Calculated properties

dissociation of adsorbed PtO(CH2CHCH2) into adsorbed Pt(CH2CHCH2) and O on Pt(111) | r2SCAN+rVV10//rev-vdW-DF2 (remark: the same calculation in rev-vdW-DF2 missed its lab check) | forward barrier Ea,fwd, referenced to the adsorbed reactant: 0.02 eV
gaseous Zr(NH2)2(NMe2)2, name: diamidobis(dimethylamido)zirconium | binary-encounter-Bethe (BEB) theory on G0W0 levels//ωB97X-D3(BJ) (remark: not checked against measurements) | maximum total electron-impact ionization cross section: 29.1 Å² | electron kinetic energy at the ionisation cross-section peak (E_peak): 72 eV